Computed values

Q: What does PBEsol+SOC give for tetragonal TiMn$_2$Ga$_5$ (space group I4/mmm, No. 139)?
A: The density of states N(E) averaged over approximately E$_F$ ± 0.2 eV is 0.422 states/eV per atom, the largest local spin magnetic moment μ$_{spin}$ is 2.324 μB and the maximum absolute site-resolved orbital moment m$_{orb}$ is 0.018 μB.

Task: estimate the PBEsol result for Au substituting for Si in C40 CrSi2 (space group P6222) (1 in 18) (remark: doubtful: the moment doesn't fit the electron count, so bands are partly filled on this k-mesh).
Answer: total magnetic moment per cell 0.674 μB and largest local spin magnetic moment μ$_{spin}$ 0.156 μB

Task: estimate the HSE06 result for W substituting for Mo (next to 12 Al) in TiMo2Al8 (space group Cm) (1 in 10).
Answer: density of states N(E) averaged over approximately E$_F$ ± 0.4 eV 0.299 states/eV per atom

Task: estimate the r2SCAN+rVV10 result for the (010) surface of Ru4Ni (space group Immm) (3.7 Å film).
Answer: WF 4.93 eV

Task: estimate the HSE06 result for rhombohedral Sc$_2$C (space group R$\bar{3}$m, No. 166) (remark: doubtful: it includes the strain energy of another functional's geometry).
Answer: heat of formation -0.63 eV/atom

Q: What does r2SCAN give for monoclinic SnZnO$_2$ (space group Pm, No. 6)?
A: The calculated energy gap is 1.41 eV.

Task: estimate the LDA result for Rh-site Na in B2 RhIn (sublattice concentration 1/16).
Answer: density of states N(E) averaged over approximately E$_F$ ± 0.4 eV 0.489 states/eV per atom

Task: estimate the MACE-MPA-0+D3(BJ) (machine-learned potential) result for Si-site Mn (next to 2 Ge and 2 Sn) in orthorhombic Sn$_3$Ge$_3$Si$_2$ (space group Pmm2, No. 25) (sublattice concentration 1/8).
Answer: ΔE$_{sub}$ 1.09 eV

Task: estimate the HSE06 result for Sb-site Bi (7-fold site) in orthorhombic RbSb (space group P2$_1$2$_1$2$_1$, No. 19) (sublattice concentration 1/16).
Answer: lattice parameter along the a axis 7.269 Å, b lattice parameter 7.478 Å, unit cell dimension c 12.96 Å, mean dopant–neighbour distance over the 2 closest atoms 2.946 Å and change in cell volume per atom 0.497 %

Task: estimate the GFN1-xTB (tight binding) result for NbPtS4 (space group P-3m1) (remark: doubtful: it relaxed to a cell whose proportions differ from the given one's by over 8%).
Answer: density of states N(E) averaged over approximately E$_F$ ± 0.4 eV 0.784 states/eV per atom

Task: estimate the HSE06 result for the (100) face of tetragonal CaZn$_2$Al$_2$ (space group I4/mmm, No. 139) (4.1 Å slab) (remark: doubtful: it includes the strain energy of another functional's geometry).
Answer: γ$_{surf}$ 1.07 J m⁻²

Task: estimate the r2SCAN+rVV10 result for a neutral Se vacancy (site 1 of 4) in monoclinic Zn$_2$SSe (space group Cm, No. 8) (32-atom simulation cell, with respect to the elemental phases) (remark: doubtful: it includes the strain energy of another functional's geometry).
Answer: defect formation enthalpy ΔH$_f$ 3.76 eV